(101)-oriented alpha-cristobalite SiO₂ with 4.9 Q3 Si-OH surface sites per nm², band of the antisymmetric C-H stretch of CH3 bonded to Al (4 modes per cell) at the reacting site after the step Hf-O-H* + AlMe3 → Hf-O-AlMe2* + CH4 (earlier: HfCl4 binds at O-H and loses Cl as HCl, then H2O replaces the grafted group's Cl with OH, releasing HCl (three times)), 1.6 nm² cell
functional: r2SCAN+rVV10
remark: not checked against measurements; the product may have lower forms
per-cell infrared absorption intensity for light polarized normal to the surface: 21 km/mol